Computed values

B3LYP-D4/C-PCM with no outer waters gives aqueous [B(H3SiO4)(OH)3]⁻ (tetrahedral, singlet, ligand bound by 1 O, protonated at O ×3; ligand, in any protonation state: silicate) a B–O(ligand) bond length of 1.488 Å, a d_min(B–OH) of 1.467 Å and a maximum B–O bond length to a hydroxide ligand of 1.498 Å.